Simulation summary

AlGa3P3Sb [Amm2], neutral gallium on the aluminum site, pure-element reservoirs, 32-atom supercell / hybrid DFT (HSE06) (remark: doubtful: it includes the strain energy of another functional's geometry) / E_f 0.22 eV
Pt4S3Se3Te2 [P1], bismuth at the tellurium position (site 1 of 2), 1 in every 4 substituted / MS-B86bl (remark: doubtful: it includes the strain energy of another functional's geometry) / energy of substitution 0.46 eV
zinc blende SnC [F-43m] / r2SCAN+rVV10 (remark: doubtful: it includes the strain energy of another functional's geometry) / mixing energy relative to Sn and C in the Fd-3m structure 679.8 meV per atom
CoSb2O3Br2, Pb substituting for Sb in a sheet, 25% Pb / r2SCAN+rVV10 (remark: not the ground state; doubtful) / E_vac − E_F 5.78 eV
potassium tantalum oxide (KTaO3) [R-3], (11-20) facet, d_slab = 10.9 Å / hybrid DFT (HSE06) / mean nearest-neighbor separation 2.060 angstrom / extent of the slab's atomic coordinates along the surface normal 10.60 angstrom / minimum interatomic distance 1.784 angstrom
ordered In0.5Al0.5Se [C2/c] / LAK / calculated E_g^dir 1.465 eV
La8AsTe4S3 [R-3m], O substituting for S, 1 in 6 / mBEEF / near-Fermi-level density of states (DOS, window half-width ≈ 0.4 eV) 0.440 states/eV per atom
Ti2Y2O5S2 [I4/mmm], (101) facet, d_slab = 3.7 Å / hybrid DFT (HSE06) / calculated E_g^dir 2.906 eV [expt.: bulk Ti2Y2O5S2 (I4/mmm): band gap 1.9 eV]
ordered Mg0.4Cd0.6Se [Cm], bismuth at the selenium position (site 1 of 5), 1 in every 15 substituted / DFT-PBEsol (remark: doubtful) / energy of substitution 2.89 eV
Pt4TiS4Se6 [P3m1], neutral titanium self-interstitial, periodic cell with 45 atoms / rev-vdW-DF2 / near-Fermi-level density of states (DOS, window half-width ≈ 0.4 eV) 0.411 states/eV per atom
Mg3BN3 [P4/mmm], neutral boron self-interstitial, periodic cell with 56 atoms / DFT (r2SCAN) / total magnetic moment per cell 1 Bohr magnetons / largest single-site spin moment (m_max) 0.065 Bohr magnetons
CdI2-type SiS2 / rVV10 / electron band mass 0.38 m₀
HfZr3Se8 [R-3m], sheet, 3 layers / rev-vdW-DF2 / calculated E_gap 0.34 eV
Ni3Pd3Ge2Si [P-62m], (10-10) facet, d_slab = 10.7 Å / SevenNet-0 (machine-learned potential) / surface formation energy 1.21 J m-2
SnSiGe2 [Pmc21], In substituting for Sn (site 2 of 2), 1 in 8 / r2SCAN+rVV10 / calculated E_gap (HOMO-LUMO) 0.000 eV
Cd8ZnBeS4Te6 [Pm] / DFT (r2SCAN) / E_form -0.61 eV per atom
Pt4SSe4Te3 [Pm], 2D sheet, 1 monolayer / HISS / calculated E_gap 1.01 eV
TaAu5 intermetallic [C2/m] / PET-OMAD-S (machine-learned potential) / E_form -0.03 eV per atom
Nb3V8Al [P3m1], neutral Al-on-Nb antisite (next to 1 Al, 3 Nb and 12 V), 36-atom cell, from the pure elements / BEEF-vdW (remark: doubtful: it includes the strain energy of another functional's geometry) / E_f 0.35 eV
YK2SbS4 [P2/m], neutral yttrium on the potassium site (site 1 of 2), periodic cell with 32 atoms / r2SCAN+D3(BJ) (remark: doubtful: the moment doesn't fit the electron count, so bands are partly filled on this k-mesh) / total magnetic moment per cell 0.648 Bohr magnetons / largest single-site spin moment (m_max) 0.235 Bohr magnetons
ordered Mg0.75Zn0.25Cu2 [Cm], neutral missing copper atom (site 2 of 6), periodic cell with 36 atoms / hybrid DFT (HSE06) / near-Fermi-level density of states (DOS, window half-width ≈ 0.4 eV) 0.270 states/eV per atom
Mg2SiGeO6 [C2/m] / rigid-ion Morse (force field) / cell volume per atom 9.1 Å3/atom
Be6NiZn intermetallic [R-3m], (11-20) facet, d_slab = 7.3 Å / DFT (r2SCAN) / surface formation energy 1.76 J m-2
ordered WS1.5Te0.5 [C2/m], 2D sheet, 1 monolayer / r2SCAN+D3(BJ) (remark: doubtful) / harmonic mean of the directional hole effective masses 2.859 m₀